First-principles data

PBE predicts that Ce3ZrO8 (No. 12) ((100) biaxial strain, ε = +1.5%) has a calculated band gap of 1.93 eV.